According to DFT-r2SCAN, Ge4In3Rh3 (No. 229) has a theoretical band gap of 0.00 eV. At the r2SCAN+rVV10 level, Li2BiSbSe2S2 (R-3m) shows a theoretical band gap of 0.94 eV. According to DFT-HSE06, BiGaTe (No. 166) has a theoretical band gap of 0.00 eV. According to DFT-HSE06, molybdic oxide (MoO3) (No. 176) has a theoretical band gap of 4.32 eV. Experimentally, MoO3 (α) has a band gap of 3.0 eV (approximate, reported values vary from 2.7 to 3.2 eV). At the DFT-HSE06 level, Cd2Si2AsP3 (C2) shows a theoretical band gap of 1.91 eV. According to DD-r2SCANH with spin-orbit coupling, HfNNbOS2 (No. 4) has a theoretical band gap of 2.42 eV. According to DD-r2SCANH with spin-orbit coupling, NaHgAsS4 (I-4) has a theoretical band gap of 2.90 eV. At the DFT-HSE06 level, MgTe2Zn (No. 33) shows a theoretical band gap of 2.74 eV. At the DFT-HSE06 level, copper vanadium telluride (Cu3VTe4) (No. 215) shows a theoretical band gap of 1.25 eV. At the an optimally tuned hybrid level, 8H-carborundum (No. 186) shows a theoretical band gap of 2.99 eV. As measured, it has a band gap of 2.86 eV (8H, indirect, exciton gap). According to DFT-HSE06, Ag2BeS4Sn (No. 82) has a theoretical band gap of 2.08 eV. According to DFT-r2SCAN, La6O26Sr21 (No. 1) has a theoretical band gap of 0.00 eV. According to DFT-HSE06, Ga2Mg2Sb2SeTe (No. 6) has a theoretical band gap of 1.47 eV. According to DFT-r2SCAN, K2SnSi3O9·H2O (No. 14) has a theoretical band gap of 4.86 eV. At the DFT-HSE06 level, S3SeZn4 (No. 121) shows a theoretical band gap of 3.09 eV. At the DFT-HSE06 level, Cu2O2Zn (No. 92) shows a theoretical band gap of 1.76 eV.